| Crystal | Space group | Functional | Result |
|---|---|---|---|
| orthorhombic SrCr<sub>2</sub>O<sub>4</sub> | Pnma | r2SCAN+U shifted to the HSE06 gap | refractive index at 589 nm (along a) 2.13; refractive index at 589 nm (along b) 2.18; refractive index at 589 nm (along c) 2.15 |
| KFeHfS3 | P21/m | r2SCAN shifted to the HSE06 gap | refractive index at 589 nm (at 32° from a) 2.37; refractive index at 589 nm (at 54° from c) 3.42; refractive index at 589 nm (along b) 3.26 |
| monoclinic Li<sub>2</sub>PbO<sub>3</sub> | C2/c | r2SCAN shifted to the HSE06 gap | refractive index at 589 nm (along b) 2.24; refractive index at 589 nm (at 5° from a) 2.26; refractive index at 589 nm (nearly perpendicular to the ab plane) 2.28 |
| orthorhombic Na<sub>3</sub>Ac<sub>2</sub>(BO<sub>3</sub>)<sub>3</sub> | Amm2 | r2SCAN shifted to the HSE06 gap | refractive index at 589 nm (along a) 1.70; refractive index at 589 nm (along b) 1.70; refractive index at 589 nm (along c) 1.69 |
| tetragonal Rb<sub>2</sub>OsF<sub>6</sub> | I4/mmm | r2SCAN shifted to the HSE06 gap | refractive index at 589 nm (across c) 1.53; refractive index at 589 nm (along c) 1.54 |
| KCuO | I4/mmm | r2SCAN shifted to the HSE06 gap | refractive index at 589 nm (across c) 2.02; refractive index at 589 nm (along c) 1.86 |
| AgIn5Te8 | C2 | r2SCAN+rVV10 shifted to the HSE06 gap | refractive index at 589 nm (nearly perpendicular to the ab plane) 3.69; refractive index at 589 nm (along b) 3.70; refractive index at 589 nm (at 5° from a) 3.77 |
| CaSeO4 | P21/c | r2SCAN shifted to the HSE06 gap | refractive index at 589 nm (at 57° from a) 1.68; refractive index at 589 nm (at 26° from c) 1.73; refractive index at 589 nm (along b) 1.73 |
| Ag9BS6 | P1 | r2SCAN shifted to the HSE06 gap | refractive index at 589 nm (at 23° from a) 3.09; refractive index at 589 nm (at 56° from b) 3.12; refractive index at 589 nm (at 17° from c) 3.23 |
| orthorhombic KFeF<sub>4</sub> | Cmcm | r2SCAN+U shifted to the HSE06 gap | refractive index at 589 nm (along a) 1.49; refractive index at 589 nm (along b) 1.52; refractive index at 589 nm (along c) 1.49 |
| rhombohedral Rb<sub>2</sub>KAu<sub>3</sub>Sb<sub>2</sub> | R-3m | r2SCAN+rVV10 shifted to the HSE06 gap | refractive index at 589 nm (across c) 4.26; refractive index at 589 nm (along c) 4.30 |
| TlCaP3O9 | P-6c2 | r2SCAN shifted to the HSE06 gap | refractive index at 589 nm (across c) 1.64; refractive index at 589 nm (along c) 1.67 |